Calculated properties

rev-vdW-DF2//r2SCAN+rVV10 gives the reaction O-H* + Ru(PhEt)(Et-chd) → O-Ru(Et-chd)(PhEt·H)* (Ru(PhEt)(Et-chd) = (1-ethyl-1,4-cyclohexadiene)(ethylbenzene)ruthenium) on amorphous SiO2 surface with an OH density of 4.1 nm⁻² (1.45 nm² cell) (remark: r2SCAN+rVV10 missed its lab check on barriers; a lower path may exist; an approximate top, which may be no true saddle; one patch of a glass that a learned potential made; the slab has a lower form) a transition-state energy (relative to the separated reactants) of 0.03 eV.